Computed values

Formula & Space group & Method & Remark & Density of states within about 0.4 eV of the Fermi energy [states/eV per atom] \\
\hline
KRbF4 & Cmmm & DFT (r2SCAN) & doubtful: the average over energy may be far from the value at the Fermi level itself, and can even change the other way & 0.879 \\